First-principles data

Crystal & Symmetry & System & Functional & Remark & Result \\
\hline
Sc$_2$InAlN$_4$ & Cmmm & (100) in-plane biaxial strain of -1% & DFT-PBEsol & - & average volume per atom 10.7 Å³/atom \\
Cu$_3$Ni$_3$Sn$_2$ & Fmmm & - & vdW-DF-cx & - & calculated band-gap energy 0.00 eV \\
RbNaMg2As2 & P4mm & - & DFT-PBEsol & doubtful & low-frequency dielectric constant 14.9 \\
LaSnN & P4/nmm & - & hybrid DFT (HSE06) & - & B$_0$ 32 GPa \\
NbRu$_4$Al$_3$ & Pmmm & - & SevenNet-0 (machine-learned potential) & - & B$_0$ 204 GPa \\
La$_2$CuGe & Fm$\bar{3}$m & - & mBEEF & - & average volume per atom 25.0 Å³/atom \\
Cs$_2$ScAlTe$_4$ & C2 & (001) in-plane biaxial strain of +2% & DFT (r2SCAN) & - & lowest Γ-point phonon frequency excluding acoustic modes (imaginary reported as negative) 20.11 cm-1; direction-averaged optical dielectric constant 4.171; static refractive index n(0) averaged over directions 2.042 \\
Hf$_2$Se$_3$Te & P3m1 & under uniaxial strain of -2.25% in the [1$\bar{1}$00] direction, other dimensions fixed & r2SCAN+D3(BJ) & without LO-TO splitting & highest Γ-point phonon frequency 229 cm-1 \\
In$_2$GaBSb$_2$P$_2$ & Pmm2 & - & PET-OMAD-S (machine-learned potential) & - & average volume per atom 23.6 Å³/atom \\
chalcopyrite AgInS2 & I-42d & -4.5% biaxial strain in the (001) plane & GAM & - & E$_{strain}$ 15.83 meV/atom; mean in-plane stress σ$_∥$ (positive = tensile) -2.146 GPa \\
Pb$_3$SnSTe$_3$ & R3m & - & TPSSh & - & calculated E$_g$^dir 0.905 eV \\
CaO$_2$ (calcium peroxide) & Pna2$_1$ & (001) in-plane biaxial strain of -3% & r2SCAN+D3(BJ)-ATM & without LO-TO splitting & highest Γ-point phonon frequency 897 cm-1 \\
Mn$_2$N (dimanganese nitride) & P6$_3$/mmc & (0001) in-plane biaxial strain of +3.6% & DFT (r2SCAN) & without LO-TO splitting & highest Γ-point phonon frequency 541 cm-1 \\
PbSiN$_2$ & I$\bar{4}$2d & - & DFT (r2SCAN) & - & lowest Γ-point phonon frequency excluding acoustic modes (imaginary reported as negative) -190.7 cm-1 \\
B19 MoIr & - & - & DFT-PBEsol & without LO-TO splitting & highest Γ-point phonon frequency 226 cm-1 \\
Al$_4$P$_2$AsSb & P$\bar{4}$2m & - & GFN1-xTB (tight binding) & without LO-TO splitting & highest Γ-point phonon frequency 393 cm-1 \\